First-principles data

When AgCu$_{2}$Ni$_{2}$ (space group I4mm, No. 107) is calculated with SCAN+rVV10 (remark: doubtful: it includes the strain energy of another functional's geometry), the E$_{f}$ is 0.12 eV/atom. We ran DFT-PBEsol on Hf4MnPd3 (space group P4/mmm) and found that its E$_{f}$ is -0.54 eV/atom. We ran DFT-PBEsol on AlCa$_{8}$CdLi$_{6}$ (space group Cmmm, No. 65) and found that its E$_{f}$ is -0.08 eV/atom. When AlCdNi$_{2}$ (space group P4/mmm, No. 123) is calculated with DFT (r2SCAN), the E$_{f}$ is -0.33 eV/atom. We ran DFT-PBEsol on Ge$_{4}$MoW (space group F222, No. 22) and found that its E$_{f}$ is -0.01 eV/atom. When BaZn$_{2}$ (space group Imma, No. 74) is calculated with hybrid DFT (HSE06), the E$_{f}$ is -0.18 eV/atom. We ran SevenNet-l3i5 (machine-learned potential) on MoSe$_{3}$Te$_{3}$Zr$_{2}$ (space group P3m1, No. 156) (remark: doubtful: it includes the strain energy of another functional's geometry) and found that its E$_{f}$ is -0.87 eV/atom. We ran DFT-PBEsol on Ni$_{2}$Pt$_{3}$ (space group P$\bar{1}$, No. 2) (FM spin arrangement) and found that its E$_{f}$ is -0.05 eV/atom. When CdGaIr$_{2}$ (space group Fm$\bar{3}$m, No. 225) is calculated with DFT (LDA), the E$_{f}$ is -0.03 eV/atom. We ran DFT (LDA) on Co$_{3}$FeSi$_{2}$ (space group C2/m, No. 12) (remark: doubtful: it includes the strain energy of another functional's geometry) and found that its E$_{f}$ is -0.49 eV/atom. When Ca$_{5}$O$_{15}$Sb$_{3}$Ta (space group P3m1, No. 156) is calculated with MACE-MPA-0 (machine-learned potential), the E$_{f}$ is -2.44 eV/atom. When CuF$_{6}$Mo (space group P3, No. 143) is calculated with DFT-PBEsol (remark: doubtful), the E$_{f}$ is -2.03 eV/atom. When CoPd$_{5}$Si$_{3}$ (space group I$\bar{4}$m2, No. 119) is calculated with DFT-PBEsol, the E$_{f}$ is -0.61 eV/atom. When AsBiLa$_{2}$ (space group Imma, No. 74) is calculated with DFT-PBEsol, the E$_{f}$ is -1.26 eV/atom. We ran PET-OMat-S (machine-learned potential) on Fe$_{2}$Mn (space group C2/m, No. 12) and found that its E$_{f}$ is 0.04 eV/atom. We ran DFT (LDA) on GeMgSe$_{3}$ (space group Pnma, No. 62) (remark: doubtful: it includes the strain energy of another functional's geometry) and found that its E$_{f}$ is -0.44 eV/atom.